DFT results

crystal & space group & theory & result \\
\hline
3R-niobium disulfide & - & r2SCAN+D3(BJ) & average volume per atom 19 Å^3/atom \\
Cr-Ga-Al compound CrGaAl₂ & I4/mmm, #139 & DFT-r2SCAN & magnetic moment per atom 0.0 μB per atom \\
Si₂CN₄ & Aea2, #41 & DFT-HSE06 & calculated band gap 5.8 eV \\
vanadium cobalt germanide VCo₄Ge₆ & I-42m, #121 & DFT-PBEsol & spin polarization P close to the Fermi level 35.92 %; largest single-site spin moment (m_max) 2.134 μB \\